HISS predicts that v$_\text{Zr}^{0}$ (12-fold site) in zirconium nickel silicide (Zr$_{3}$Ni$_{4}$Si$_{4}$) (space group Immm) (supercell size: 33 atoms) has a DOS within ~0.4 eV of E$_{F}$ of 0.331 states/eV per atom.

DFT (LDA) gives Ca$_\text{i}^{0}$ in calcium aluminum oxide (Ca$_{2}$AlO$_{4}$) (space group I4/mmm) (vs. pure elements, 35 atoms/cell) (remark: doubtful: it includes the strain energy of another functional's geometry) a defect formation energy of -4.41 eV.

DFT-PBEsol gives the (10-10) surface of AgTlO2 (space group R-3m) (9.9 Å film) a surface energy of 0.89 J m-2.

RS-DDH gives magnesium molybdenum fluoride (MgMoF$_{5}$) (space group C2/c) (remark: not the ground state) a calculated max. energy gap near E$_{F}$ of 5.829 eV, a calculated electronic gap between occupied and empty levels of 5.829 eV and a highest spin magnetic moment among all atomic sites of 2.631 μB.

rev-vdW-DF2 predicts that ZrSnS$_{2}$Se$_{2}$ (space group P$\bar{1}$) has a calculated electronic gap between occupied and empty levels of 0.000 eV.

DFT-PBEsol gives v$_\text{Cl}^{0}$ (4-fold site) in a sheet of lithium zinc chloride (LiZnCl$_{3}$) (supercell size: 40 atoms) a total spin magnetic moment of the cell of 1 μB and a highest spin magnetic moment among all atomic sites of 0.209 μB.

optPBE-vdW gives the (100) surface of WRuNi2 (space group I4/mmm) (3.6 Å film) an E$_{vac}$ − E$_{F}$ of 4.88 eV.

r2SCAN+rVV10 gives a sheet of SbSe$_{2}$ (space group P$\bar{3}$m1) (N = 5 layers) an E$_{vac}$ − E$_{F}$ of 5.46 eV.

DFT-HSE06 gives Pb$_\text{Si}$ in alpha-cristobalite SiO$_{2}$ (substituted fraction x = 1/8) a calculated electronic gap between occupied and empty levels of 4.392 eV.

M08-HX predicts that cadmium zinc oxide (CdZn$_{5}$O$_{6}$) (space group Pm) has a calculated max. energy gap near E$_{F}$ of 5.250 eV and a calculated electronic gap between occupied and empty levels of 5.250 eV.

DFT-PBEsol gives magnesium lead phosphide (MgPbP$_{2}$) (space group I$\bar{4}$2d) an electron band mass of 0.06 m₀.

SOGGA predicts that Nb substituting for Ta (next to 10 Co and 2 Rh) in Ta3RhCo8 (space group P2/m) (1 in 6) has a DOS within ~0.4 eV of E$_{F}$ of 1.077 states/eV per atom.

PET-MAD-S 1.6 (machine-learned potential) gives intermetallic Ca$_{2}$Pt$_{2}$GaSn$_{3}$ (space group Cm) (remark: without LO-TO splitting) a highest-frequency Γ mode without LO–TO splitting of 192 cm⁻¹.

DD-r2SCANH gives a neutral P vacancy in InPO4 (space group I41/amd) (36-atom cell) (remark: doubtful) a calculated max. energy gap near E$_{F}$ of 4.248 eV. Measurements on undoped InPO4 (orthorhombic, Cmcm) find a band gap of 4.5 eV.

DFT-r2SCAN gives the (101) surface of CaMnSb2 (space group P4/nmm) (11.9 Å film) (remark: not the ground state) a DOS within ~0.2 eV of E$_{F}$ of 0.495 states/eV per atom, a spin polarization near the Fermi level of 15.26 % and a highest spin magnetic moment among all atomic sites of 3.686 μB.

DFT-HSE06 predicts that the (1 0 1) face of barium cobalt boride (BaCo$_{2}$B$_{2}$) (space group I4/mmm) (film 13.7 angstroms in thickness) (remark: doubtful: it includes the strain energy of another functional's geometry) has a surface energy of 1.71 J m-2.

MACE-MPA-0 (machine-learned potential) predicts that Au$_\text{Ni}$ in intermetallic NiAgCu$_{2}$Al$_{6}$ (space group P3m1) (substituted fraction x = 1/4) has a substitutional energy of 0.85 eV.

DFT-PBEsol gives the (0 1 0) face of cobalt vanadium oxide (Co$_{2}$V$_{2}$O$_{7}$) (space group C2/m) (film 4.2 angstroms in thickness) an E$_{vac}$ − E$_{F}$ of 5.47 eV.

DFT-r2SCAN predicts that v$_\text{O}^{0}$ (3-fold site) in CeC$_{3}$O$_{6}$H$_{3}$ (space group R3m) (supercell size: 26 atoms) has a DOS within ~0.4 eV of E$_{F}$ of 0.153 states/eV per atom, a spin polarization near the Fermi level of 89.28 %, a total spin magnetic moment of the cell of 2 μB and a highest spin magnetic moment among all atomic sites of 0.967 μB.

HISS+SOC gives intermetallic VW$_{3}$Rh$_{8}$ (space group C2/m) a calculated bandgap of 0.00 eV.

r2SCAN+D3(BJ)-ATM predicts that v$_\text{Ta}^{0}$ in a sheet of TaOI$_{2}$ (supercell size: 32 atoms) has an E$_{vac}$ − E$_{F}$ of 5.12 eV.

HSE12s gives the (1 1 0) face of potassium sodium phosphide (KNa$_{2}$P) (space group Fm$\bar{3}$m) (film 5.1 angstroms in thickness) a calculated bandgap of 0.51 eV.

r2SCAN50 predicts that Cl$_\text{I}$ (2-fold site) in platinum lead bismuth iodide (PtPbBi$_{6}$I$_{12}$) (space group R$\bar{3}$) (substituted fraction x = 1/24) has a calculated max. energy gap near E$_{F}$ of 3.771 eV and a calculated electronic gap between occupied and empty levels of 3.771 eV.

HISS predicts that the (010) surface of MnGa2O4 (space group C2/m) (6.0 Å film) (remark: not the ground state) has an ionization energy of 6.45 eV.